DFT results

Si0.767C0.233:H glass (27 at.% H, density 2.148 g/cm³) was studied in r2SCAN+rVV10 (remark: a learned potential made the glass), where its Young's modulus equals 100.367 GPa, its mean bond length equals 2.170 Å, its formation energy equals 0.171 eV/atom and its pressure equals 0.027 GPa. Si0.587C0.413:H glass (8 at.% H, density 2.327 g/cm³) was studied in r2SCAN+rVV10 (remark: a learned potential made the glass), where its Young's modulus equals 155.787 GPa, its mean bond length equals 1.993 Å, its formation energy equals 0.242 eV/atom and its pressure equals -5.528 GPa. amorphous C74Si21O5 at 2.831 g/cm³ was studied in r2SCAN+rVV10 (remark: a learned potential made the glass), where its Young's modulus equals 297.538 GPa, its mean coordination equals 3.467, its mean bond length equals 1.654 Å, its formation energy equals 0.304 eV/atom and its pressure equals 8.404 GPa. Within r2SCAN+rVV10, amorphous Si64N36 at 2.362 g/cm³ (remark: a learned potential made the glass) is found to have a Young's modulus of 146.792 GPa, a mean coordination of 3.560, a mean bond length of 2.017 Å, a formation energy of -0.489 eV/atom and a pressure of -5.901 GPa.